First-principles data

## LaCo2B2(105) (space group I4/mmm, no. 139), without spin polarization
DFT-r2SCAN results
γ_surf: 1.94 J m⁻²

## BaMo3N6(11-21) (space group P-62m, no. 189)
DFT-r2SCAN results
remark: perhaps lowered by a distortion
γ_surf: 0.51 J m⁻²

## Ti3C2N(001) (space group P4/nmm, no. 129)
DFT-r2SCAN results
γ_surf: 1.24 J m⁻²

## SrAgCuSiSe4(001) (space group I-4, no. 82)
r²SCAN+rVV10 results
γ_surf: 0.45 J m⁻²

## MgPtIn(331) (space group F-43m, no. 216)
DFT-r2SCAN results
γ_surf: 1.00 J m⁻²

## CoGaAl2O6(010) (space group Cm, no. 8), without spin polarization
DFT-r2SCAN results
γ_surf: 2.27 J m⁻²

## Ti8P9(0001) (space group P63/mmc, no. 194)
DFT-r2SCAN results
γ_surf: 1.15 J m⁻²

## PdRhTe2(01-12) (space group P-3m1, no. 164)
DFT-r2SCAN results
γ_surf: 0.49 J m⁻²

## Bi2BeS4(11-1) (space group P21/c, no. 14)
DFT-r2SCAN results
γ_surf: 0.29 J m⁻²

## ZrNbC2(10-13) (space group P63/mmc, no. 194)
DFT-r2SCAN results
γ_surf: 2.48 J m⁻²

## RbTaTeO6(011) (space group Imma, no. 74)
DFT-r2SCAN results
remark: may be polar
γ_surf: 1.51 J m⁻²

## Cu2MgI4(10-16) (space group P-3m1, no. 164)
r²SCAN+rVV10 results
γ_surf: 0.21 J m⁻²

## Na3NbS4(101) (space group P-421c, no. 114)
r²SCAN+rVV10 results
remark: may be polar
γ_surf: 0.59 J m⁻²

## CuGaTeSe(010) (space group Cc, no. 9)
r²SCAN+rVV10 results
γ_surf: 0.51 J m⁻²

## La2CuAlO6(100) (space group P21/c, no. 14)
DFT-r2SCAN results
γ_surf: 1.48 J m⁻²

## SrTaF7(11-1) (space group P21/m, no. 11)
DFT-r2SCAN results
γ_surf: 0.32 J m⁻²